## LaFe2Si (#160), (11-20) surface plane, t_film = 5.9 Å
HSE12s results
density of states within about 0.2 eV of the Fermi energy: 0.463 states/eV per atom
spin polarization P close to the Fermi level: 2.08 %
largest local magnetic moment (spin contribution): 3.109 μ_B

## Sn6Se4S (C2)
r2SCAN results
calculated electronic band gap: 0.0 eV

## MgZnGa (P-6m2), (11-20) surface, 8.7 Å film
PET-OMat-S (machine-learned potential) results
surface formation energy: 0.7 J m⁻²

## CsLiI2 (#71), (001) surface plane, t_film = 8.6 Å
MGGAC results
ionization energy: 6.2 eV